{"compound": "gaseous CuCp(C2Me2)", "system": "name: (2-butyne)(cyclopentadienyl)copper", "method": "r2SCAN-D4//ωB97X-D3(BJ)", "remark": "not checked against measurements", "IP_vert [eV]": 6.77, "adiabatic ionization energy [eV]": 6.73}
{"compound": "gaseous Mo(allyl)3", "system": "name: tris(allyl)molybdenum", "method": "ωB97M-V//ωB97X-D3(BJ)", "remark": "not checked against measurements", "IP_vert [eV]": 6.89, "vertical electron affinity (VEA) [eV]": 0.98, "adiabatic electron affinity EA_ad [eV]": 1.27, "VDE (anion) [eV]": 1.74}
{"compound": "gaseous WOF4", "system": "name: tetrafluorooxotungsten", "method": "B2GP-PLYP-D3(BJ)//ωB97X-D3(BJ)", "remark": "not checked against measurements", "IP_vert [eV]": 14.40, "adiabatic ionization energy [eV]": 13.09, "vertical electron affinity (VEA) [eV]": 1.75, "adiabatic electron affinity EA_ad [eV]": 2.29, "VDE (anion) [eV]": 2.84}
{"compound": "gaseous Co(EtCp)", "system": "name: (ethylcyclopentadienyl)cobalt", "method": "CCSD(T)//ωB97X-D3(BJ)", "IP_vert [eV]": 6.61, "adiabatic ionization energy [eV]": 6.59}
{"compound": "gaseous In(OH)2", "system": "name: dihydroxoindium", "method": "r2SCAN-D4//ωB97X-D3(BJ)", "remark": "not checked against measurements", "IP_vert [eV]": 8.60, "adiabatic ionization energy [eV]": 7.81, "vertical electron affinity (VEA) [eV]": 1.76, "adiabatic electron affinity EA_ad [eV]": 2.27, "VDE (anion) [eV]": 2.54}
{"compound": "gaseous ReO3(OMe)", "system": "name: methoxotrioxorhenium", "method": "CCSD(T)//ωB97X-D3(BJ)", "remark": "not checked against measurements", "IP_vert [eV]": 11.76, "adiabatic ionization energy [eV]": 11.27, "vertical electron affinity (VEA) [eV]": 0.57, "adiabatic electron affinity EA_ad [eV]": 1.37, "VDE (anion) [eV]": 1.92}
{"compound": "gaseous C6F5", "system": "name: pentafluorophenyl radical", "method": "PBE0-D3(BJ)//ωB97X-D3(BJ)", "remark": "not checked against measurements", "IP_vert [eV]": 9.91, "vertical electron affinity (VEA) [eV]": 2.69, "VDE (anion) [eV]": 3.39}
{"compound": "gaseous Cu(hfac)", "system": "name: (hexafluoroacetylacetonato)copper", "method": "PBE0-D3(BJ)//ωB97X-D3(BJ)", "remark": "not checked against measurements; the double hybrid and the other functionals disagree", "IP_vert [eV]": 9.04, "adiabatic ionization energy [eV]": 8.64}
{"compound": "gaseous Ti(NCO)4", "system": "name: tetrakis(isocyanato)titanium", "method": "B2GP-PLYP-D3(BJ)//ωB97X-D3(BJ)", "remark": "not checked against measurements", "IP_vert [eV]": 10.80, "adiabatic ionization energy [eV]": 10.65, "vertical electron affinity (VEA) [eV]": 2.14, "adiabatic electron affinity EA_ad [eV]": 2.81, "VDE (anion) [eV]": 3.46}
{"compound": "gaseous Hf(OEt)2", "system": "name: diethoxohafnium", "method": "CCSD(T)//ωB97X-D3(BJ)", "remark": "not checked against measurements", "IP_vert [eV]": 6.56, "adiabatic ionization energy [eV]": 6.25, "adiabatic electron affinity EA_ad [eV]": 0.11, "VDE (anion) [eV]": 0.33}
{"compound": "gaseous PH2Et", "system": "name: ethylphosphine", "method": "CCSD(T)//ωB97X-D3(BJ)", "IP_vert [eV]": 9.52}
{"compound": "gaseous GaMe(NH2)", "system": "name: amido(methyl)gallium", "method": "CCSD(T)//ωB97X-D3(BJ)", "remark": "not checked against measurements", "IP_vert [eV]": 7.47, "adiabatic ionization energy [eV]": 6.31, "vertical electron affinity (VEA) [eV]": 0.81, "adiabatic electron affinity EA_ad [eV]": 1.21, "VDE (anion) [eV]": 1.52}
{"compound": "gaseous SiOF(OH)", "system": "name: fluoro(hydroxo)oxosilicon", "method": "r2SCAN-D4//ωB97X-D3(BJ)", "remark": "not checked against measurements", "IP_vert [eV]": 11.43, "adiabatic ionization energy [eV]": 10.85, "vertical electron affinity (VEA) [eV]": 0.32, "adiabatic electron affinity EA_ad [eV]": 1.17, "VDE (anion) [eV]": 2.38}
{"compound": "gaseous ZrBr2", "system": "name: zirconium dibromide", "method": "r2SCAN-D4//ωB97X-D3(BJ)", "remark": "not a one-electron transition, so may not be a spectrum's first strong band", "IP_vert [eV]": 7.49}
{"compound": "gaseous ReOCl3", "system": "name: trichlorooxorhenium", "method": "CCSD(T)//ωB97X-D3(BJ)", "remark": "not checked against measurements", "IP_vert [eV]": 8.97, "adiabatic ionization energy [eV]": 8.85, "vertical electron affinity (VEA) [eV]": 2.36, "adiabatic electron affinity EA_ad [eV]": 2.69, "VDE (anion) [eV]": 2.95}
{"compound": "gaseous W(O)Me2", "system": "name: dimethyloxotungsten", "method": "CCSD(T)//ωB97X-D3(BJ)", "remark": "not checked against measurements; a ground state's spin is unsure", "IP_vert [eV]": 8.36, "adiabatic ionization energy [eV]": 7.35, "vertical electron affinity (VEA) [eV]": 1.15, "adiabatic electron affinity EA_ad [eV]": 1.24}